Calculations on a surface Si atom (bonded to 3 Si, and to N of the adsorbate; 0.4 Å below the adsorbate-free surface's top heavy atom; one of 2 alike) beside intact adsorbed HfCp(NMe2)3 on bare Si(100), with buckled dimers (p(2×2)) (coverage 0.85 per nm²) with HSE06 ΔSCF on r2SCAN+rVV10 geometries (remark: its lab check passed, but had no case like this; partly dissociated, with a bond stretched by over 18%) yield a Si 2p3/2 core-electron binding energy (CEBE) from the adsorbate-free substrate's vacuum level on a scale anchored to one measured line of 104.83 eV and a silicon 2p3/2 core-electron binding energy shift (ΔCEBE) from the same level in the substrate of 0.54 eV. With PBEsol ΔSCF on r2SCAN+rVV10 geometries, we obtain for a surface Si atom (bonded to 3 O, and to O of the adsorbate; 0.5 Å below the adsorbate-free surface's top heavy atom) beside reacted atomic O (turned into OH (with H from the slab, on Si)) on α-cristobalite SiO2(101) with 4.9 Si-H per nm² (coverage 0.61 per nm²) (remark: its lab check passed, but had no case like this; other products may be lower) a Si 2p3/2 core-electron binding energy (CEBE) from the adsorbate-free substrate's vacuum level on a scale anchored to one measured line of 108.19 eV and a silicon 2p3/2 core-electron binding energy shift (ΔCEBE) from the same level in the substrate of 0.05 eV. Calculations on a surface Si atom (bonded to 4 Ni and Si, and to F of the adsorbate; 0.1 Å above the adsorbate-free surface's top heavy atom; one of 2 alike) beside reacted WF6 (split into F5W (on Si) and F (on Si)) on clean NiSi(010) (Pnma setting, b the shortest axis) (adsorption density 0.89 nm⁻²) with RPBE ΔSCF on r2SCAN+rVV10 geometries (remark: its lab check passed, but had no case like this; the thin slab distorts; the surface is metastable, as it has a lower form; other products may be lower) yield a Si 2p3/2 binding energy (referenced to the Fermi level, calibrated to one measured line) of 100.08 eV and a silicon 2p3/2 core-electron binding energy shift (ΔCEBE) from the same level in the substrate of 0.40 eV. With r2SCAN ΔSCF on r2SCAN+rVV10 geometries, we obtain for a Si atom (in CH3Cl2Si; bonded to C and 2 Cl, and to Co of the surface) of reacted SiMeCl3 (split into CH3Cl2Si (on Co and Si) and Cl (on Co and Si)) on CoSi$_{2}$(111) (bare, Si-Co-Si termination) (adsorption density 0.91 nm⁻²) (remark: its lab check passed, but had no case like this; other products may be lower) a Si 2p3/2 binding energy (referenced to the Fermi level, calibrated to one measured line) of 101.03 eV, a silicon 2p3/2 core-electron binding energy shift (ΔCEBE) from the same level in the substrate of 1.64 eV, a Si 2p3/2 initial-state shift vs. the substrate line of 1.00 eV and a relaxation contribution to the Si 2p3/2 chemical shift with respect to the substrate peak of 0.64 eV.